First-principles data

hexagonal Ho(10-10)/cubic Dy2O3(110) was studied in r2SCAN+rVV10 (remark: this method failed a lab check: work of separation), where its interfacial work of separation equals 2.20 J m-2. Pnma SrRuO3(010) on Pm-3m VIr3(100) was studied in r2SCAN+rVV10, where its interfacial work of separation equals 5.06 J m-2, its shortest interatomic distance across the interface equals 1.83 Å and its work function difference (SrRuO3 minus VIr3) equals -0.581 eV. rhombohedral Ge4As2Te7(0001)/tetragonal BaWO4(112) was studied in r2SCAN+rVV10, where its interfacial work of separation equals 0.385 J m-2, its shortest interatomic distance across the interface equals 2.99 Å and its interfacial dipole equals -0.380 eV. Within r2SCAN+rVV10, Fm-3m Ag(111) on I-42d ZnSnSb2(110), fit 3 (remark: this method failed a lab check: work of separation) is found to have an interfacial work of separation of 1.24 J m-2. Within r2SCAN+rVV10, cubic CaS(100)/hexagonal MoS2(0001) is found to have an interfacial work of separation of 0.355 J m-2, a shortest interatomic distance across the interface of 3.45 Å and an interfacial dipole of -0.142 eV. I4/mmm In(101) on Pnma NiSi(111) was studied in r2SCAN+rVV10, where its interfacial work of separation equals 2.32 J m-2, its shortest interatomic distance across the interface equals 2.61 Å and its work function difference (In minus NiSi) equals -0.515 eV. cubic NiAl(110)/cubic RbCl(110) was studied in r2SCAN+rVV10 (remark: this method failed a lab check: work of separation), where its interfacial work of separation equals 0.322 J m-2. Within r2SCAN+rVV10, cubic PtAl(100)/W(100) (Im-3m) is found to have an interfacial work of separation of 4.17 J m-2, a shortest interatomic distance across the interface of 2.55 Å and a work function difference (PtAl minus W) of 0.262 eV. orthorhombic SrCaSn(001)/hexagonal MoSe2(0001) was studied in r2SCAN+rVV10, where its interfacial work of separation equals 0.680 J m-2, its shortest interatomic distance across the interface equals 2.96 Å and its interfacial dipole equals -1.64 eV. orthorhombic Fe3Al2Si4(010)/cubic Au(110) was studied in r2SCAN+rVV10, where its interfacial work of separation equals 3.14 J m-2, its shortest interatomic distance across the interface equals 2.50 Å and its work function difference (Fe3Al2Si4 minus Au) equals -0.917 eV. Within r2SCAN+rVV10, hexagonal GaS(0001)/orthorhombic CaBr2(100) is found to have an interfacial work of separation of 0.110 J m-2, a shortest interatomic distance across the interface of 3.62 Å and an interfacial dipole of -0.0946 eV. orthorhombic TlI(111)/tetragonal Si3Ge(210) [diamond structure (310)] was studied in r2SCAN+rVV10, where its interfacial work of separation equals 0.759 J m-2, its shortest interatomic distance across the interface equals 2.61 Å and its interfacial dipole equals -0.971 eV. rhombohedral RbPrSe2(10-14)/cubic Cu3VSe4(110) was studied in r2SCAN+rVV10, where its interfacial work of separation equals 0.743 J m-2, its shortest interatomic distance across the interface equals 2.29 Å and its interfacial dipole equals -0.724 eV. cubic Au(111)/hexagonal Hf5Si3(0001) was studied in r2SCAN+rVV10, where its interfacial work of separation equals 4.02 J m-2, its shortest interatomic distance across the interface equals 2.47 Å and its work function difference (Au minus Hf5Si3) equals 2.09 eV. cubic ZrB12(100)/cubic Cu(100), lattice match 4 was studied in r2SCAN+rVV10, where its interfacial work of separation equals 2.88 J m-2, its shortest interatomic distance across the interface equals 2.18 Å and its work function difference (ZrB12 minus Cu) equals -0.648 eV. hexagonal Ta2AlC(0001)/cubic ZnS(110) was studied in r2SCAN+rVV10 (remark: this method failed a lab check: work of separation), where its interfacial work of separation equals 2.71 J m-2.